Ni2SeS in Cmm2, No. 35 by r²SCAN -> mean Bader basin volume (Ni) 11.8 Å³, mean Bader basin volume (Se) 24.4 Å³, mean Bader basin volume (S) 21.6 Å³
Sr2Eu2Bi2O in I4/mmm, No. 139 by r2SCAN+rVV10 -> mean Bader basin volume (Sr) 21.9 Å³, mean Bader basin volume (Eu) 20.6 Å³, mean Bader basin volume (Bi) 54.9 Å³, mean Bader basin volume (O) 15.6 Å³
TiWCrMn in F-43m, No. 216 by r²SCAN -> mean Bader basin volume (Ti) 9.3 Å³, mean Bader basin volume (W) 18.4 Å³, mean Bader basin volume (Cr) 12.3 Å³, mean Bader basin volume (Mn) 13.4 Å³
Y4PtTeS2 in P2/m, No. 10 by r²SCAN -> mean Bader basin volume (Y) 15.7 Å³, mean Bader basin volume (Pt) 35.2 Å³, mean Bader basin volume (Te) 37.5 Å³, mean Bader basin volume (S) 28.8 Å³
Sr3Ag2Sn3 in Cmcm, No. 63 by r²SCAN -> mean Bader basin volume (Sr) 21.3 Å³, mean Bader basin volume (Ag) 28.2 Å³, mean Bader basin volume (Sn) 37.8 Å³
Pd8Sn2Sb in C2/m, No. 12 by r²SCAN -> mean Bader basin volume (Pd) 16.8 Å³, mean Bader basin volume (Sn) 15.8 Å³, mean Bader basin volume (Sb) 17.4 Å³
RbSn in I41/acd, No. 142 by r²SCAN -> mean Bader basin volume (Rb) 33.6 Å³, mean Bader basin volume (Sn) 50.8 Å³
BaMnSb2 in I4/mmm, No. 139 by r2SCAN+rVV10 -> mean Bader basin volume (Ba) 28.4 Å³, mean Bader basin volume (Mn) 16.2 Å³, mean Bader basin volume (Sb) 38.4 Å³
NiV9O15 in P-1, No. 2 by r2SCAN+U -> mean Bader basin volume (Ni) 8.7 Å³, mean Bader basin volume (V) 7.8 Å³, mean Bader basin volume (O) 11.5 Å³
CoRh2GeO6 in R3, No. 146 by r2SCAN+U -> mean Bader basin volume (Co) 9.0 Å³, mean Bader basin volume (Rh) 11.9 Å³, mean Bader basin volume (Ge) 6.4 Å³, mean Bader basin volume (O) 10.5 Å³
MgHf2Nb3N6 in C2/m, No. 12 by r²SCAN -> mean Bader basin volume (Mg) 4.4 Å³, mean Bader basin volume (Hf) 10.2 Å³, mean Bader basin volume (Nb) 11.6 Å³, mean Bader basin volume (N) 11.9 Å³
Rb2PuHfTe4 in P2/m by r2SCAN+rVV10 -> mean Bader basin volume (Rb) 29.5 Å³, mean Bader basin volume (Pu) 23.7 Å³, mean Bader basin volume (Hf) 16.4 Å³, mean Bader basin volume (Te) 46.0 Å³
LaAl11 in I41/amd, No. 141 by r²SCAN -> mean Bader basin volume (La) 23.5 Å³, mean Bader basin volume (Al) 17.6 Å³
Se2Cl2 in P21/c, No. 14 by r2SCAN+rVV10 -> mean Bader basin volume (Se) 27.6 Å³, mean Bader basin volume (Cl) 29.9 Å³
NaMn5Br12 in C2/m, No. 12 by r2SCAN+U+rVV10 -> mean Bader basin volume (Na) 8.9 Å³, mean Bader basin volume (Mn) 11.9 Å³, mean Bader basin volume (Br) 34.8 Å³
La2Co2Ni in C2/m, No. 12 by r²SCAN -> mean Bader basin volume (La) 22.5 Å³, mean Bader basin volume (Ni) 18.1 Å³, mean Bader basin volume (Co) 17.4 Å³
C4H4O3N2 in P-1, No. 2 by r2SCAN+rVV10 -> mean Bader basin volume (C) 6.5 Å³, mean Bader basin volume (H) 2.8 Å³, mean Bader basin volume (O) 16.2 Å³, mean Bader basin volume (N) 13.2 Å³
Sc5SiO5 in C2/m, No. 12 by r²SCAN -> mean Bader basin volume (Sc) 10.1 Å³, mean Bader basin volume (Si) 26.0 Å³, mean Bader basin volume (O) 16.2 Å³
V2Mo in I4/mmm, No. 139 by r²SCAN -> mean Bader basin volume (V) 11.9 Å³, mean Bader basin volume (Mo) 18.1 Å³
ZrNiRhIr in Pmmm, No. 47 by r²SCAN -> mean Bader basin volume (Zr) 11.5 Å³, mean Bader basin volume (Ni) 12.0 Å³, mean Bader basin volume (Rh) 16.2 Å³, mean Bader basin volume (Ir) 18.7 Å³
MgIn4Sn in C2/c, No. 15 by r²SCAN -> mean Bader basin volume (Mg) 8.5 Å³, mean Bader basin volume (In) 27.8 Å³, mean Bader basin volume (Sn) 34.3 Å³
YPtAl3 in P21/m, No. 11 by r²SCAN -> mean Bader basin volume (Y) 17.0 Å³, mean Bader basin volume (Pt) 35.6 Å³, mean Bader basin volume (Al) 13.7 Å³
CaAu2Ga in R-3m, No. 166 by r²SCAN -> mean Bader basin volume (Ca) 14.0 Å³, mean Bader basin volume (Au) 27.5 Å³, mean Bader basin volume (Ga) 16.8 Å³
V12ZnGe3 in Pmmm, No. 47 by r²SCAN -> mean Bader basin volume (V) 12.0 Å³, mean Bader basin volume (Zn) 16.3 Å³, mean Bader basin volume (Ge) 18.4 Å³